DFT results

Task: estimate the DFT-LDA result for the zinc rhodium silicide ZnRhSi2 [P4/nmm] (+4.5% uniaxial deformation along [010]) (remark: doubtful).
Answer: ΔE vs. the undeformed cell 7.998 meV atom⁻¹

Task: estimate the r2SCAN meta-GGA result for the copper mercury indium sulfide CuHg2InS4 [Cm] ((100)-plane biaxial strain: -2.4%).
Answer: ΔE vs. the undeformed cell 8.859 meV atom⁻¹ and average in-plane stress (tensile positive) -2.460 GPa

Q: What does SevenNet-0 (machine-learned potential) give for wolframite-type ZnWO4 (+2% uniaxial deformation along [001])?
A: The ΔE vs. the undeformed cell is 2.291 meV atom⁻¹ and the uniaxial stress σ (positive in tension) is 3.193 GPa.

Task: estimate the PET-OMat-S (machine-learned potential) result for ordered Zr1.5Ti0.5NbGe2 [Amm2] ([001], [010] shear strain component = +4.5%).
Answer: ΔE vs. the undeformed cell 8.383 meV atom⁻¹ and stress in shear 3.588 GPa

Task: estimate the DFT-LDA result for the strontium magnesium tin selenide SrMgSn2Se4 [Cmmm] ((100)-plane biaxial strain: +1.5%).
Answer: ΔE vs. the undeformed cell 3.786 meV atom⁻¹ and average in-plane stress (tensile positive) 1.614 GPa

Task: estimate the PET-MAD-S 1.6 (machine-learned potential) result for the zirconium niobium titanium germanide Zr3NbTi2Ge4 [Amm2] ((100)-plane biaxial strain: -0.8%).
Answer: ΔE vs. the undeformed cell 1.804 meV atom⁻¹ and average in-plane stress (tensile positive) -2.046 GPa

Q: What does MEAM (force field) give for D022 VPt3 [I4/mmm] (-0.75% biaxial strain in the (100) plane)?
A: The ΔE vs. the undeformed cell is 1.827 meV atom⁻¹ and the average in-plane stress (tensile positive) is -2.732 GPa.

Q: What does rigid-ion Morse (force field) give for akimotoite (MgSiO3) [R-3] (-3% uniaxial deformation along [1-100])?
A: The ΔE vs. the undeformed cell is 6.430 meV atom⁻¹ and the uniaxial stress σ (positive in tension) is -7.874 GPa.